Computed values

With r2SCAN+rVV10, we obtain for a surface N atom (bonded to 4 Al; 0.8 Å below the surface's top heavy atom; one of 6 alike) of bare, unpassivated (10-10) AlN a length of the shortest nitrogen–aluminum bond of 1.83 angstrom and a maximum N–Al bond length of 1.94 angstrom.